Calculated properties

Task: estimate the LDA result for a (100) slab of monoclinic Co4Ru3 in C2/m (12.4 Å slab).
Answer: surface energy σ 3.28 J/m²

Task: estimate the GGA-PBEsol result for the (100) surface of InBi in P4/nmm (9.8 Å film).
Answer: surface energy σ 0.49 J/m²

Q: What does r²SCAN give for a (11-20) slab of hexagonal TiS (titanium monosulphide) in P-6m2 (9.7 Å slab) (remark: doubtful: it includes the strain energy of another functional's geometry)?
A: The surface energy σ is 1.82 J/m².

Task: estimate the MACE-MPA-0 (machine-learned potential) result for a (11-20) slab of rhombohedral Ba2ClP in R-3m (9.1 Å slab).
Answer: surface energy σ 0.57 J/m²

Q: What does GGA-PBE give for a (110) slab of cubic Re2TaTi in Fm-3m (4.5 Å slab)?
A: The surface energy σ is 2.90 J/m².

Q: What does GGA-PBE give for a (10-10) slab of rhombohedral C2ScV in R-3m (3.5 Å slab)?
A: The surface energy σ is 2.24 J/m².

Q: What does r²SCAN give for a (110) slab of L10 PdPt (17.5 Å slab)?
A: The surface energy σ is 1.89 J/m².

Q: What does r²SCAN give for a (10-10) slab of trigonal AlGa3In2N6 in P31m (9.9 Å slab) (remark: doubtful: it includes the strain energy of another functional's geometry)?
A: The surface energy σ is 1.67 J/m².